Computed values

- one NH3 molecule on free-standing graphene with a six-atom hole (one ring), dissociated and chemisorbed: r²SCAN+rVV10 (remark: one such state, which may not be the lowest) largest displacement of an atom of the sheet 0.26 Å, net spin moment 0.00 μB, size of the largest atomic moment that opposes the main one (in its PAW sphere) 0.55 μB, size of the largest atomic moment (in its PAW sphere) 0.55 μB